DFT results

compound & system & functional & enlargement of the opening, measured as the mean in-plane movement of the guest's nearest neighbours away from it [Å] & maximum displacement d_max of any atom in the sheet [Å] & net magnetic moment [μB] \\
\hline
one molecule of O2 on freestanding holey graphene with one carbon hexagon removed and the 6 C atoms bordering the hole exchanged for O & in its well within the opening & r2SCAN+rVV10 & 0.00 & 0.02 & 2 \\